Formula & Symmetry & Case & Theory & Remark & Result \\
\hline
cubic zinc(II) selenide (ZnSe) & F-43m & under (111)[1-10] shear, all other stress components relaxed & HSE06 on r2SCAN geometries & on a coarse k-mesh that may miss the band edges & bandgap at the r2SCAN peak stress 1.65 eV \\
monoclinic gallia (Ga2O3) & C2/m & (101) cleavage, β-Ga2O3 structure, b < c < a, β = 104°, corrugated cleavage with an interlock depth of 1.27 Å, both surfaces Ga-terminated & DFT (r2SCAN) & this cut was chosen for its relaxed work, and a flat one may break fewer bonds; on a k-mesh that may miss the band edges & calculated bandgap at a rigid opening displacement of 0.15 Å 2.77 eV; calculated bandgap at a rigid opening displacement of 0.3 Å 2.48 eV; calculated bandgap at a rigid opening displacement of 0.45 Å 2.16 eV; calculated bandgap at a rigid opening displacement of 0.6 Å 1.85 eV; calculated bandgap at a rigid opening displacement of 0.8 Å 1.47 eV; calculated bandgap at a rigid opening displacement of 1.05 Å 1.08 eV \\
AlN & P63mc & ordered alloy with C on 1 of 8 N sites, wurtzite structure, neutral Al8N7C cell of symmetry Cm, in tension along [0001], other stresses relaxed & HSE06 on r2SCAN geometries & the structure may change to another form before the highest stress; the cell distorts with no load, and only one orientation of that was followed; on a coarse k-mesh that may miss the band edges & E_LUMO − E_HOMO at the r²SCAN σ_max (0 in case of carrier doping by the impurity) 0.00 eV \\
cubic gallium(III) antimonide (GaSb) & F-43m & under (110)[001] shear, all other stress components relaxed & HSE06 on r2SCAN geometries & on a coarse k-mesh that may miss the band edges & bandgap at the r2SCAN peak stress 0.00 eV \\
cubic boron monoarsenide (BAs) & F-43m & under (111)[1-10] shear, all other stress components relaxed & DFT (r2SCAN) & on a k-mesh that may miss the band edges & calculated energy gap Eg at a shearing strain of 38.5% 0.00 eV \\
germanium (Ge) & Fd-3m & periodically ordered alloy containing 1 As_Ge per 16 Ge lattice sites, neutral Ge15As supercell, space group F-43m, (111)[11-2] shear, all other stress components relaxed & HSE06 on r2SCAN geometries & on a coarse k-mesh that may miss the band edges & E_LUMO − E_HOMO at the r²SCAN σ_max (0 in case of carrier doping by the impurity) 0.00 eV \\
cubic indium(III) arsenide (InAs) & F-43m & under (111)[11-2] shear, all other stress components relaxed & DFT (r2SCAN) & on a k-mesh that may miss the band edges & calculated energy gap Eg at a shearing strain of 38.5% 0.00 eV; calculated energy gap Eg at a shearing strain of 42% 0.00 eV \\
ZrO2 & P21/c & baddeleyite structure, axes a < b < c, β = 99°, in shear on (110) along [00-1], other stresses relaxed & DFT (r2SCAN) & on a coarse k-mesh that may miss the band edges & bandgap at the r2SCAN peak stress 4.18 eV \\
cubic gallium(III) arsenide (GaAs) & F-43m & under (111)[1-10] shear, all other stress components relaxed & HSE06 on r2SCAN geometries & on a coarse k-mesh that may miss the band edges & bandgap at the r2SCAN peak stress 0.00 eV \\
BN & P63mc & wurtzite structure, in shear on (0001) along [2-1-10], other stresses relaxed & HSE06 on r2SCAN geometries & on a coarse k-mesh that may miss the band edges & bandgap at the r2SCAN peak stress 4.33 eV \\
cubic indium sesquioxide (In2O3) & Ia-3 & bixbyite structure, shear on (011) along [1-11], other stress components relaxed & HSE06 on r2SCAN geometries & on a coarse k-mesh that may miss the band edges & bandgap at the r2SCAN peak stress 2.08 eV \\
InP & F-43m & ordered alloy with Sb on 1 of 8 P sites, neutral In8P7Sb cell of symmetry F-43m, in tension along [111], other stresses relaxed & DFT (r2SCAN) & on a k-mesh that may miss the band edges & calculated HOMO–LUMO gap under 0% tensile strain (zero if the dopant introduces carriers) 0.52 eV; calculated HOMO–LUMO gap under 1% tensile strain (zero if the dopant introduces carriers) 0.46 eV; calculated HOMO–LUMO gap under 2.5% tensile strain (zero if the dopant introduces carriers) 0.36 eV; calculated HOMO–LUMO gap under 5% tensile strain (zero if the dopant introduces carriers) 0.18 eV; calculated HOMO–LUMO gap under 7.5% tensile strain (zero if the dopant introduces carriers) 0.00 eV; calculated HOMO–LUMO gap under 10% tensile strain (zero if the dopant introduces carriers) 0.00 eV \\